DFT results

compound & symmetry & case & theory & median mean free path of heat-carrying phonons [nm] & median group velocity of heat-carrying phonons [km/s] & median τ of heat-carrying phonons [ps] \\
\hline
Sc$_2$TeS$_2$ & Immm & at 600 K & r2SCAN+rVV10 & 9.8 & 2.7 & 3.8 \\
ZnCrP$_2$O$_7$ & P$\bar{1}$ & at 300 K & r2SCAN+U & 11 & 3.2 & 3.0 \\
Dy$_3$NiGaSe$_7$ & P6$_3$ & at 300 K & r2SCAN & 23 & 1.9 & 12 \\
orthorhombic Al1 Li1 Se2 & Pna2$_1$ & at 600 kelvin & r2SCAN & 73 & 2.2 & 29 \\